crystal  system  method  remark  ⁷¹Ga QCC (C_Q) [MHz]
InGaZnO4 (amorphous, low density, 5.24 g/cm³)  Ga atom (bonded to 4 O; 3.97 Å from the defect) at an O vacancy (charge 0; the missing O was bonded to 1 Ga and 2 Zn; nearest metals Ga at 1.4 Å, Zn at 1.6 Å, Zn at 2.4 Å, Zn at 3.2 Å and In at 3.5 Å)  LAK on r2SCAN geometries  such values missed their lab check; a learned potential made the glass  24.8